First-principles data

Task: estimate the PBEsol result for substitutional Mo on the Ti site in LiNbO3-type zinc metatitanate [R3c] (1 in 8).
Answer: substitution energy E_sub 4.45 eV

Task: estimate the MACE-MPA-0 (machine-learned potential) result for substitutional Li on the Pd site in B2 MnPd [Pm-3m] (1 in 16).
Answer: substitution energy E_sub 1.04 eV